{"formula": "AlSi2Te6", "sg": "C2/c", "xc": "r²SCAN+rVV10", "ΔEf [eV per atom]": -0.1}
{"formula": "YBaTe2", "sg": "R-3m", "xc": "r²SCAN+rVV10", "remark": "metallic, and in good metals electrons carry most of the heat", "κe at 300 K (Wiedemann–Franz, r2SCAN) [W/mK]": 25, "bulk/shear modulus ratio": 1.80, "speed of sound (longitudinal) [km/s]": 3.82, "transverse sound velocity [km/s]": 2.16, "average elastic wave velocity vm [km/s]": 2.40, "Debye temperature [K]": 219, "κL,min [W/mK]": 0.43}
{"formula": "CoCu2LaBa2O7", "sg": "Pmmm", "xc": "r²SCAN+U", "average volume per atom [Å3/atom]": 14}
{"formula": "CuCaP", "sg": "I41md", "xc": "r2SCAN", "color coordinate L*": 73, "colour parameter a*": 1, "CIELAB yellow-blue coordinate b*": 6, "chroma C*": 6}
{"formula": "Bi2Sr2Ba2Se", "sg": "I4/mmm", "xc": "r²SCAN+rVV10 shifted to the HSE06 gap", "theoretical absorption onset energy minus bandgap [eV]": 0.07, "direct optical absorption onset E_onset at 10 μm⁻¹ [eV]": 1.61, "absorption coefficient at 589 nm from direct transitions [per μm]": 30, "ideal solar cell efficiency for a 0.5 μm thick absorber with direct absorption only [%]": 28.7}
{"formula": "Zr8C3N3S2", "sg": "P-3m1", "xc": "r2SCAN", "unscreened intraband plasma energy [eV]": 3.05, "lowest unscreened intraband plasma energy over electric-field directions [eV]": 2.46, "energy of the lowest plasmon mode [eV]": 21.05, "negative of the ratio of the real to the imaginary part of the permittivity at 633 nm": 0.33, "solar-weighted absorptance of an optically thick sample [%]": 41, "luminous transmittance of a 10 nm thick film [%]": 32}
{"formula": "La2Pd4AgSn3", "sg": "P-4m2", "xc": "r2SCAN", "Ag 4d electron count per atom (filled states)": 9.8, "DOS-weighted average of E − EF over occupied Ag 4d states [eV]": -4.77, "Sn 5s electron count per atom (filled states)": 1.4, "DOS-weighted average of E − EF over occupied Sn 5s states [eV]": -7.69, "Sn 5p electron count per atom (filled states)": 2.8, "DOS-weighted average of E − EF over occupied Sn 5p states [eV]": -2.68}
{"formula": "Cs4Au3As", "sg": "Pmm2", "xc": "r2SCAN", "PDOS(EF) of gold 5d orbitals per eV per atom of Au": 0.032, "PDOS(EF) of arsenic 4s orbitals per eV per atom of As": 0.00, "PDOS(EF) of arsenic 4p orbitals per eV per atom of As": 0.61}
{"formula": "ThRb2TeO6", "sg": "Fm-3m", "xc": "r2SCAN", "splitting of the top two valence bands [eV]": 0.00}
{"formula": "MgBr2·2H2O", "sg": "C2/m", "xc": "HSE06", "theoretical band gap [eV]": 5.8}
{"formula": "NbSn6OF15", "sg": "Cc", "xc": "r2SCAN", "magnitude of CQ(O) [MHz]": 1.71, "maximum oxygen nuclear quadrupole resonance (NQR) frequency [MHz]": 0.465}
{"formula": "In2Zn2O5", "sg": "P63/mmc", "experiment": "In2Zn2O5 (phase not stated): band gap 2.8 eV (n-type conducting)", "xc": "HSE06", "theoretical band gap [eV]": 2.4}